Co5Al3 (Cmmm); DFT-r2SCAN; net magnetic moment μ 0.75 μ_B/atom
Ni7Sn intermetallic (P-6m2), -1.2% biaxial strain in the (0001) plane; DFT-r2SCAN; net magnetic moment μ 0.43 μ_B/atom
Rb3MnCl5 (I4/mcm); HISS; net magnetic moment μ 0.56 μ_B/atom
PuIn2 intermetallic (P6/mmm); HISS (remark: not the ground state); net magnetic moment μ 1.83 μ_B/atom
USn intermetallic (P4/mmm); optB88-vdW; net magnetic moment μ 1.10 μ_B/atom
nickel cobalt germanide (NiCo4Ge2) (R-3m), +0.75% biaxial strain in the (0001) plane; DFT-HSE06; net magnetic moment μ 0.92 μ_B/atom
praseodymium rhodium silicide (PrRhSi) (P4/nmm); PBEsol+SOC; net magnetic moment μ 0.75 μ_B/atom
C12H11Cl3CoN6 (P-1); SCAN0; net magnetic moment μ 0.09 μ_B/atom
potassium neptunium telluride (KNp2Te6) (Immm), +2% biaxial strain in the (001) plane; r²SCAN+SOC (remark: doubtful: the k-mesh, or the interpolation on it, may be too coarse); net magnetic moment μ 0.69 μ_B/atom
CuSnO2 (C2/m), -3% biaxial strain in the (010) plane; rVV10; net magnetic moment μ 0.00 μ_B/atom
β-Mn2V2O7 (C2/m), -2.4% biaxial strain in the (001) plane, other dimensions held; GAM; net magnetic moment μ 0.91 μ_B/atom
Ca3CoO (Pm-3m), spins 120° spiral; DFT-r2SCAN; net magnetic moment μ 0.00 μ_B/atom
Fe2Pt3Pd2 (C2/m), spins up-up-down; AM05; net magnetic moment μ 0.30 μ_B/atom
CdNiC2O6 (R-3); DFT-HSE06; net magnetic moment μ 0.20 μ_B/atom
Co2PtNi intermetallic (Pmmm); DFT-HSE06; net magnetic moment μ 1.30 μ_B/atom
Sc3CoCu2 intermetallic (P4/mmm); WC; net magnetic moment μ 0.04 μ_B/atom